Calculated properties

[DD-PBE0] F (space group #12): computed electronic band gap = 11.8 eV
[r2SCAN] CaC2 (space group #2), initial space group P-1, form 1: computed electronic band gap = 1.8 eV
[HSE12s] CaTiN2 (space group #141) (remark: doubtful): computed electronic band gap = 0.5 eV
[SCAN0] NiPtO4 (space group #164), -3% [0001] uniaxial strain, lateral dimensions fixed: computed electronic band gap = 2.2 eV
[r2SCAN] NbV5 (space group #65), -0.5% equibiaxial strain in (001): computed electronic band gap = 0.0 eV
[OFR2] bixbyite Ni2O3: computed electronic band gap = 0.0 eV
[rMS-RPBEl] Hf2RuAl3 (space group #194), under uniaxial strain of +2.4% in the [11-20] direction: computed electronic band gap = 0.0 eV
[HSE06] Li3SbS3 (space group R-3): computed electronic band gap = 2.7 eV
[HSE06] Sn2Ge5S7 (space group R-3m): computed electronic band gap = 0.0 eV
[HISS] C6H6S6 (space group #14): computed electronic band gap = 4.0 eV
[HSE06] PdCu4 (space group #71): computed electronic band gap = 0.0 eV
[HSE12s] Hf2TiN (space group Cmmm): computed electronic band gap = 0.0 eV
[HSE06+D3] CS2 (space group #136): computed electronic band gap = 4.1 eV
[LDA] GaAl3NAs3 (space group #156): computed electronic band gap = 0.0 eV
[HISS] LaCoGe (space group #129), in the ferromagnetic phase: computed electronic band gap = 0.0 eV
[BLYP] ordered Sc0.2Al0.4Ga0.4N (space group #119), +1% equibiaxial strain in (001): computed electronic band gap = 2.8 eV
[TASK] MoCo2Pt (space group #139) (remark: doubtful): computed electronic band gap = 0.0 eV
[HSE06] Zr4C2NO (space group #2): computed electronic band gap = 0.0 eV
[B3LYP] Zn4O3S (space group #121), under uniaxial strain of +1.6% in the [110] direction: computed electronic band gap = 2.6 eV
[HSE06] Sn7SSe5Te (space group R3m), on the lattice of Pb7SSe5Te: computed electronic band gap = 0.5 eV
[HSE06] Cu3AgAl3 (space group #1), P1 site ordering, fraction of unlike pairs = 42%: computed electronic band gap = 0.0 eV
[HSE06] Sc6TeSe4 (space group #12): computed electronic band gap = 0.0 eV
[PBEsol+D3(BJ)] CuGa2PSe2 (space group #119), in the unit cell of CuGa2AsSe2: computed electronic band gap = 0.0 eV
[HSE06] Y6O3N2 (space group C2/m): computed electronic band gap = 0.0 eV
[HSE06] Zn2PtO4 (space group #74), Imma site ordering, fraction of unlike pairs = 46%: computed electronic band gap = 1.5 eV
[rVV10+SOC] Pt2VS6 (space group #12): computed electronic band gap = 0.0 eV
[evGW0@r2SCAN] ZnBi2PbO6 (space group #146): computed electronic band gap = 2.5 eV
[MS-PBEl] Cr2B (space group #140), +2% biaxial (001) strain at constant perpendicular cell length: computed electronic band gap = 0.0 eV; vs observed: unstrained Cr2B (tetragonal, I4/mcm): band gap 0 eV (metallic, no gap)
[AM05] AlPb2NbO6 (space group #38): computed electronic band gap = 1.4 eV
[PBEsol] ordered Mg0.6Zn0.4S0.2Te0.8 (space group #160): computed electronic band gap = 0.7 eV
[PBEsol+DMFT] ordered Ba0.5Ca0.5Mn2Sb2 (space group #6), in the unit cell of BaCaMn4Bi4: computed electronic band gap = 0.0 eV
[MVS] CaAuF5 (space group #2): computed electronic band gap = 3.3 eV